Hf2Zr2C3S in Cmm2 (2 + 2 superlattice) was studied in DFT (r2SCAN), where its calculated density equals 9.053 g/cc, its average nearest-neighbour interatomic distance equals 2.334 Å, its a equals 6.875 Å, its b equals 9.619 Å, its c-axis lattice parameter equals 6.741 Å and its avg. distance from Hf to its 6 NNs equals 2.396 Å.
PdPtZn2O4 in R-3m (1 + 1 superlattice) was studied in MACE-MPA-0 (machine-learned potential), where its atomic volume equals 12.1 Å3/atom.
Within mBEEF, tetragonal MgNbFeCo in P4/mmm, tetragonal (2 + 2 superlattice) is found to have a calculated E_gap of 0.00 eV.
Within DFT-PBEsol, orthorhombic SrMg2AsP in Cmmm, orthorhombic (1 + 1 superlattice) (remark: doubtful) is found to have a reciprocal of the direction-averaged inverse hole effective mass of 0.426 m0.
Within hybrid DFT (HSE06), Ti2Fe3As2 in R3m is found to have an a of 3.969 Å, a c-axis lattice parameter of 19.35 Å, a calculated density of 7.795 g/cc, an average nearest-neighbour interatomic distance of 2.395 Å and an avg. distance from Ti to its 11 NNs of 2.598 Å.
VCr2 in I4/mmm was studied in PBEsol+DMFT, where its highest long-lived on-site d-electron moment in the paramagnetic (PM) phase equals 0.100 μ_B, its instantaneous d-shell moment (maximum over sites) equals 1.933 μ_B and its quasiparticle mass enhancement factor m*/mb equals 1.207.
Within MS0, post-perovskite MgGeO3 is found to have an enthalpy of formation of -2.18 eV per atom. When MgGeO3 (phase not stated) is measured, the formation enthalpy is -2.5046 eV/atom (298 K).
tetragonal ordered Fe3Si0.5Ge0.5 in P-4m2, tetragonal (2 + 2 superlattice) was studied in DFT-PBEsol, where its enthalpy of formation equals -0.22 eV per atom.